Calculated properties

H-containing N_Si complex near the SiO$_2$/Si(001) interface (model no. 2), 0.8 Å from interface 1 on the amorphous SiO$_2$ side | HSE06 hybrid DFT (remark: one site in one model; this method missed its lab check) | one third of the trace of the 14N hyperfine tensor A, atom with the most spin, charge state -1 25.6 MHz